Simulation summary

orthorhombic In5NP3As (space group Imm2) was studied in DFT-r2SCAN, where its mean atomic volume equals 23.8 Å^3/atom. monoclinic Cs2TlInBr4 (space group P2/m) was studied in DFT-PBEsol, where its θD from the mean sound velocity equals 112.0 K.